Simulation summary

Compound & System & Functional & Remark & Segregation energy from the film's middle (negative if favorable) [eV per Al] \\
\hline
slab model of the monoclinic ZrO2 (111) surface (P21/c, free-standing, 6 cation layers) & clean film with 2 Al on the Zr sublattice and 1 O vacancy per cell (A = 49 Å²), Al in the cation layer nearest the vacuum & r2SCAN+rVV10 & this method missed its lab check & -0.911 \\